Simulation summary

compound & symmetry & case & method & remark & result & observed \\
\hline
Cu3AgAl4O8 & No. 166 & - & r2SCAN meta-GGA & - & hole effective mass (harmonic mean over directions) 1.065 m₀; Voigt–Reuss–Hill shear modulus 82.32 GPa; Young's modulus E in the Hill approximation 214.9 GPa; second-order elastic constant C11 315.3 GPa; second-order elastic constant C12 83.17 GPa & - \\
Ga3Al2As5 & No. 119 & +1% equibiaxial strain in (001) & DFT (PBEsol) & - & calculated minimum direct band gap 0.778 eV & Al0.40Ga0.60As (alloy, F-43m): band gap 1.92 eV (film, 296 K, band-edge photoluminescence peak energy, composition by AES) \\
HfZrGa2 & No. 5 & -1.5% equibiaxial strain in (100) & r2SCAN meta-GGA & - & mean density of states in a window of roughly ±0.4 eV centred on EF 0.530 states/eV per atom; E(ε) − E(0) 7.909 meV atom⁻¹; avg. in-plane stress (+ = tension) -4.329 GPa & - \\
CeIr3B & No. 221 & - & r2SCAN meta-GGA & - & degree of spin polarisation around EF 75.33 %; maximum local spin moment 0.261 Bohr magnetons & - \\
PtIn4 & No. 229 & - & optB88-vdW & - & formation energy -0.05 eV per atom & - \\
Pb7SSe4Te2 & No. 166 & - & r2SCAN meta-GGA & - & calculated energy band gap 0.78 eV & - \\
Cd2Zn2SSe3 & No. 160 & - & DFT (PBEsol) & - & volume per atom 24.4 Å3/atom & - \\
La2ZnPtO6 & No. 148 & - & vdW-DF-cx & doubtful: it includes the strain energy of another functional's geometry & formation energy -2.42 eV per atom & - \\